Computed values

Compound, Symmetry, Case, Method, Result
InGaAs2, I-42d, electrons, HSE06 + SOC, Seebeck coefficient at 900 K (doping 1e+18 per cm³) -268 μV/K; Seebeck coefficient at 900 K (doping 1e+19 per cm³) -116 μV/K
KNdTe2, "R-3m, No. 166", conduction electrons, r2SCAN + SOC, Seebeck coefficient at 900 K (doping 1e+18 per cm³) -674 μV/K; Seebeck coefficient at 900 K (doping 1e+19 per cm³) -479 μV/K; Seebeck coefficient at 900 K (doping 1e+20 per cm³) -284 μV/K; Seebeck coefficient at 900 K (doping 1e+21 per cm³) -117 μV/K
BaAu2SiS4, I222, electrons, HSE06 + SOC, Seebeck coefficient at 900 K (doping 1e+18 per cm³) -505 μV/K; Seebeck coefficient at 900 K (doping 1e+19 per cm³) -310 μV/K; Seebeck coefficient at 900 K (doping 1e+20 per cm³) -141 μV/K
Bi2MgO6, P42/mnm, electrons, HSE06 + SOC, Seebeck coefficient at 900 K (doping 1e+18 per cm³) -442 μV/K; Seebeck coefficient at 900 K (doping 1e+19 per cm³) -251 μV/K; Seebeck coefficient at 900 K (doping 1e+20 per cm³) -95 μV/K